Calculated properties

Compound & Symmetry & System & Theory & Result \\
\hline
tetragonal MgLa6Al & P4/mmm & - & r2SCAN+D3(BJ)-ATM & near-Fermi-level density of states (DOS, window half-width ≈ 0.2 eV) 1.232 states/eV per atom \\
NaGaSSe & - & sheet, on the lattice of InGaSSe & DFT-PBEsol & near-Fermi-level density of states (DOS, window half-width ≈ 0.2 eV) 1.416 states/eV per atom \\
tetragonal WTiO4 & I-4m2 & - & revTPSS & near-Fermi-level density of states (DOS, window half-width ≈ 0.2 eV) 0.300 states/eV per atom \\
cubic Hf4C3N & Pm-3m & - & DFT-PBE & near-Fermi-level density of states (DOS, window half-width ≈ 0.2 eV) 0.170 states/eV per atom \\
tetragonal SrCdVO4 & I4mm & - & DFT-PBE & near-Fermi-level density of states (DOS, window half-width ≈ 0.2 eV) 0.345 states/eV per atom; spin polarisation of the electronic states near the Fermi level 80.41 %; largest on-site spin moment 0.630 μB \\
orthorhombic In4SbBi3 & Amm2 & +1.6% [010] uniaxial strain & DFT-PBEsol & near-Fermi-level density of states (DOS, window half-width ≈ 0.2 eV) 0.309 states/eV per atom; E_strain 0.857 meV atom⁻¹; uniaxial stress (tension positive) 0.511 GPa \\
tetragonal Sr2BiNbO6 & P4/mmm & - & AM05 & near-Fermi-level density of states (DOS, window half-width ≈ 0.2 eV) 0.127 states/eV per atom \\
NbMoIrAg & Pmm2 & on the lattice of WMoIrAg & DFT-PBE & near-Fermi-level density of states (DOS, window half-width ≈ 0.2 eV) 0.733 states/eV per atom; mean magnitude of the group velocity on the Fermi surface 3.856 10⁵ m/s \\